HSE06 hybrid DFT run on rhombohedral CdClLiSe (R3m, #160) (remark: doubtful: it includes the strain energy of another functional's geometry) finished: formation energy per atom = -1.25 eV/atom